DFT-HSE06 gives a (1 1 0)-oriented surface of Ga4SnSb2Se (space group I-42m) (terminated by a half-occupied layer of Ga2Sb2, with Ga2SnSe beneath, from the bulk band edges) an electron affinity of 4.33 eV.
DFT-r2SCAN gives the (11-1) surface of AgPdZr2F11 (space group C2/m) (ending in F over F, from the bulk band edges) an electron affinity of 6.14 eV.
DFT-HSE06 predicts that a (0 1 1)-oriented surface of CuMg2(PO4)2 (space group P-1) (Mg-terminated, with O beneath, from the bulk band edges) has an electron affinity of 3.82 eV.
r2SCAN+rVV10 predicts that a (02-21)-oriented surface of Ag3VSe3S (space group R3m) (V-terminated, with S beneath, from the bulk band edges) has an electron affinity of 4.15 eV.
r2SCAN+rVV10 gives a (0001)-oriented surface of Eu3As2S8 (space group R-3c) (As-terminated, with 3 S beneath, from the bulk band edges) an electron affinity of 5.14 eV.
DFT-HSE06 predicts that a (1 0 0)-oriented surface of PdTe2O5 (space group C2/c) (Te-terminated, with 2 O beneath, from the bulk band edges) has an electron affinity of 3.20 eV.
DFT-r2SCAN gives a (1 0 0)-oriented surface of La3AlCrS7 (space group P21) (La-terminated, with LaS2 beneath, from the bulk band edges) an electron affinity of 2.30 eV.
DFT-HSE06 predicts that the (110) surface of NiSeO4 (space group Cmcm) (ending in O over Se and 2 O, from the bulk band edges) has an electron affinity of 6.56 eV.
DFT-HSE06 gives a (10-14)-oriented surface of dolomite CaMg(CO3)2 (O-terminated, with O and CaMgC2O2 beneath, from the bulk band edges) an electron affinity of 0.71 eV.
DFT-HSE06 gives a (1 0 0)-oriented surface of double perovskite Ba2InTaO6 (O-terminated, with 2 Ba beneath, from the bulk band edges) an electron affinity of -1.01 eV.
DFT-r2SCAN gives the (110) surface of Mn2GeS4 (space group Pnma) (ending in half a plane of Mn over 2 S, GeS2, Mn, half a plane of Mn and Mn, from the bulk band edges) an electron affinity of 2.96 eV.
DFT-HSE06 gives the (110) surface of Mg(NH3)(H5BN)2 (space group P21/c) (ending in half a plane of H over half a plane of H, HB, 2 H (out of H2B), half a plane of N2H4, half a plane of H, half a plane of N2H4, B (out of H2B), half a plane of H, 2 H, 2 H, MgN2, half a plane of H and MgH2, from the bulk band edges) an electron affinity of 0.81 eV.
DFT-HSE06 predicts that a (0 1 0)-oriented surface of Ba4FeRuO8 (space group Cmmm) (Ba2O2-terminated, with FeRuO4 beneath, from the bulk band edges) has an electron affinity of 1.57 eV.
DFT-HSE06 gives a (0 1 0)-oriented surface of CsTmCdTe3 (space group Cmcm) (terminated by a half-occupied layer of Cs, with 2 Te beneath, from the bulk band edges) (remark: 4f levels left out) an electron affinity of 0.76 eV.
r2SCAN+rVV10 gives a (1 1 0)-oriented surface of Ag3InGa2Se6 (space group I-4) (terminated by 3 Se, with Ag3In2Ga beneath, from the bulk band edges) an electron affinity of 4.97 eV.
r2SCAN+U gives a (0 1 1)-oriented surface of Co3(BO3)2 kotoite (O-terminated, with CoO beneath, from the bulk band edges) an electron affinity of 2.95 eV.
r2SCAN+U predicts that a (1 1 0)-oriented surface of kagome-staircase Ni3V2O8 (O-terminated, with a half-occupied layer of O and NiVO beneath, from the bulk band edges) has an electron affinity of 5.03 eV.
r2SCAN+rVV10 predicts that a (0001)-oriented surface of HfS2 (space group R-3m) (S-terminated, with Hf beneath, from the bulk band edges) has an electron affinity of 5.33 eV.
r2SCAN+rVV10 predicts that a (1 1 0)-oriented surface of spinel Dy2CdS4 (terminated by a half-occupied layer of Dy, with S beneath, from the bulk band edges) (remark: 4f levels left out) has an electron affinity of 4.11 eV.
DFT-HSE06 gives a (0 0 1)-oriented surface of InSbSe3 (space group Pnma) (Se-terminated, with Sb beneath, from the bulk band edges) an electron affinity of 4.37 eV.
DFT-r2SCAN predicts that a (1 0 1)-oriented surface of CuAlTeO6 (space group P42nm) (O-terminated, with Cu, O, O and Te beneath, from the bulk band edges) has an electron affinity of 6.59 eV.
DFT-HSE06 predicts that the (010) surface of MgAlO(PO4) (space group P21/c) (ending in O over O and AlO, from the bulk band edges) has an electron affinity of 2.34 eV.
r2SCAN+U gives the (100) surface of ErMn2O5 (space group Pbam) (ending in O over O and Er, from the bulk band edges) (remark: 4f levels left out) an electron affinity of 4.17 eV.
DFT-HSE06 gives a (11-20)-oriented surface of HgCdS2 (space group R3m) (HgCdS2-terminated, with HgCdS2 beneath, from the bulk band edges) an electron affinity of 5.16 eV.